formula	method	remark	log10(k_rev/s⁻¹) at 300 °C, per site at unit coverages
reaction Mo(OH)F4* + H* → MoF4* + H2O* on the Mo(110) surface	harmonic transition-state theory on RPBE//rev-vdW-DF2	a lower path, on which other bonds change too, may exist; a lower minimum than the products' lies just after the saddle	3.2